Calculations on LiBC4N4 [P-43m] with r2SCAN yield a calculated band gap of 6.87 eV.
Calculations on MgFr2Te2 [No. 72] with DD-PBE0 yield a calculated band gap of 3.20 eV.